BaSrO2 [R-3m] | the RPA on formation and cohesion (on r2SCAN's orbitals) | cohesive energy by the RPA: 4.96 eV per atom | formation energy by the RPA: -2.90 eV per atom
hexagonal La2O3 [P-3m1] | r2SCAN+rVV10 | calculated least direct gap: 4.29 eV; vs measured: La2O3 (C-form, Ia-3): optical gap = 5.6 eV (film, onset of strong absorption, UV absorption edge)
Fe8Co [I4/mmm], (211) facet | r2SCAN | surface energy: 2.71 J/m²
HfTa5Mo6 [Immm] | the RPA on the bulk modulus (on r2SCAN's orbitals) | bulk modulus by the RPA: 222 GPa